First-principles data

Compound & Space group & Case & Functional & Remark & Result \\
\hline
Hf3VS8 & R-3m & - & r²SCAN+SOC & - & magnetic moment per atom 0.1 μ_B/atom \\
zirconium molybdate & P-3m1 & - & HSE06+BSE & - & binding energy of the first direct exciton 1.268 eV; lowest bright exciton energy 3.678 eV; BSE refractive index at 589 nm 2.097 \\
Zr3GaC & Cmcm & - & MACE-MPA-0 (machine-learned potential) & - & bulk modulus B0 130 GPa \\
FeTlAl & I4mm & at the lattice parameters of FeGeAl & WC & - & electronic density of states near the Fermi level (within about 0.2 eV) 0.590 states/eV per atom; average Fermi velocity 1.718 10⁵ m/s \\
Zr3Co2Cu3 & P-62m & -1.5% uniaxial strain along [0001] & r²SCAN & - & lattice constant a 6.701 Å; lattice constant c 3.199 Å; D_calc 7.771 g/cm³; mean nearest-neighbour (NN) spacing 2.581 Å; smallest first-neighbour distance of cobalt 2.577 Å; longest Co–neighbour distance in the first coordination sphere 2.681 Å \\
Mo2ZrTiSi4 & Pm & - & WC & - & computed band gap 0.0 eV \\
TaZnAl2 & I-4m2 & - & HSE & - & electronic density of states near the Fermi level (within about 0.2 eV) 0.253 states/eV per atom; average Fermi velocity 7.155 10⁵ m/s; Hill shear modulus 91.55 GPa; Young's modulus E in the Hill approximation 223.6 GPa; total energy with respect to the I4/mmm structure 4.53 meV/atom; polycrystalline Poisson's ratio ν (Hill average) 0.221 \\
Ca3HfGeO7 & I4mm & - & SCAN & - & harmonic average of the effective mass of holes over crystal directions 1.351 m_0 \\
Cd3ZnS2Te2 & R3m & - & TASK & - & computed band gap 1.4 eV \\
FeRuCo16 & C2/m & - & r²SCAN & - & average distance from the Ru site to its 12 nearest neighbors 2.544 Å \\
CaMg2BN3 & I4/mmm & - & r²SCAN & - & Hill shear modulus 44.29 GPa; Young's modulus E in the Hill approximation 116.7 GPa; elastic constant C11 159.6 GPa; elastic constant C12 99.61 GPa; elastic constant C13 67.64 GPa \\
MgSiB4 & P6/mmm & - & TM & - & electronic density of states near the Fermi level (within about 0.4 eV) 0.157 states/eV per atom \\
W2Ta3Ni & P4/mmm & +6.75% shear strain between [001] and [100] & r²SCAN & - & electronic density of states near the Fermi level (within about 0.2 eV) 0.880 states/eV per atom; strain-induced change in total energy 16.27 meV/atom; shearing stress (τ) 4.957 GPa \\
CoCu3Al6 & P3m1 & - & mBEEF & doubtful: it includes the strain energy of another functional's geometry & ΔEf -0.4 eV atom⁻¹ \\
Sc3AlO6 & R3 & at 9 GPa & B3LYP & - & computed band gap 6.5 eV \\
Y8ON & C2 & +3% biaxial strain in (010), no Poisson relaxation & r²SCAN & - & electronic density of states near the Fermi level (within about 0.2 eV) 1.461 states/eV per atom; strain-induced change in total energy 14.64 meV/atom; mean in-plane normal stress in the tension-positive convention 2.506 GPa \\
NbS2 & R-3m & - & LDA & - & electronic density of states near the Fermi level (within about 0.2 eV) 0.634 states/eV per atom; average Fermi velocity 4.197 10⁵ m/s \\
CsScH2P2O8 & P2_1/c & under uniaxial strain of +3% in the [100] direction & vdW-DF-C09 & - & computed band gap 4.8 eV \\
RbLi2SbCl6 & R-3 & - & WC & doubtful: it includes the strain energy of another functional's geometry & ΔEf -1.5 eV atom⁻¹ \\
B6NP4As & P3m1 & at 5 GPa & GGA-PBEsol & doubtful: the gap is so narrow that the bands may be inverted & harmonic average of the effective mass of holes over crystal directions 0.343 m_0 \\
HfCuSn & P-62m & - & PET-OMat-S (machine-learned potential) & - & Hill shear modulus 49.45 GPa; Young's modulus E in the Hill approximation 129.1 GPa; total energy with respect to the P63mc structure 47.42 meV/atom; polycrystalline Poisson's ratio ν (Hill average) 0.305; isotropic aggregate VP 4.067 km s⁻¹; vt (polycrystal) 2.154 km s⁻¹ \\
C10H12N2O4 & P-1 & - & BEEF-vdW & - & ΔEf -0.4 eV atom⁻¹ \\
Ca2ZnO2I2 & C2/m & - & r²SCAN & - & ΔEf -2.2 eV atom⁻¹ \\
Zn3CuO & Pm-3m & at the lattice parameters of Ni3CuO & BEEF-vdW & - & bulk modulus B0 254 GPa \\
CoPtNi2Ag4 & I4mm & - & PET-OMat-S (machine-learned potential) & - & lowest q = 0 optical phonon frequency ν_opt (minus sign if imaginary) 84.61 cm^-1 \\
Pb3ZnSTe3 & R3m & on the lattice of Cd3ZnSTe3 & GGA-PBEsol & doubtful: a control may not isolate what it is meant to, or may not be quite as described & strong optical absorption onset E_onset at 10 μm⁻¹ 0.709 eV; spectral reflectance at 589 nm 42.19 %; refractive index at 589 nm 3.630; extinction coefficient at 589 nm 1.917; refractive index at 193 nm 0.961; extinction coefficient at 193 nm 2.046 \\
ZrTaS2Te2 & P3m1 & - & r²SCAN & - & electronic density of states near the Fermi level (within about 0.2 eV) 0.546 states/eV per atom \\
La2Te2S & R-3m & ε_biax = +3% in the (0001) plane & HSE06+D3 & - & computed direct gap Eg,dir 2.068 eV; harmonic average of the effective mass of holes over crystal directions 1.318 m_0; strain-induced change in total energy 11.47 meV/atom; mean in-plane normal stress in the tension-positive convention 1.686 GPa \\
Zr4NO & I4_1md & - & MACE-MPA-0 (machine-learned potential) & without LO-TO splitting & highest Γ-point phonon frequency 470 cm^-1 \\
Sn3Si3C4Ge2 & Cm & -0.8% biaxial strain in the (001) plane & LDA & - & electronic density of states near the Fermi level (within about 0.4 eV) 0.130 states/eV per atom \\
Na6Fe2O5 & Cm & - & r²SCAN & - & conduction-band effective mass 0.95 m_0 \\
zinc nitride & I4/mmm & - & MACE-MPA-0 (machine-learned potential) & - & Hill shear modulus 32.52 GPa; Young's modulus E in the Hill approximation 90.23 GPa; elastic constant C11 253.7 GPa; elastic constant C12 63.36 GPa; elastic constant C13 78.60 GPa; elastic constant C33 253.9 GPa \\